- 4H-SiC (space group P63mc), Ba on Si's site, 4H polytype, quasi-cubic (k) Si site, charge -2: HSE06 (remark: from a small supercell, whose images affect the defect strongly) distance between Ba and its 3 nearest C neighbours 2.37 Å, spring constant along the Ba–C axis for each of the 3 nearest C atoms 10.2 eV/Å², separation between barium and its 4th closest neighboring carbon atom 2.45 Å, Ba–C stretching force constant for the 4th nearest C atom 8.8 eV/Å²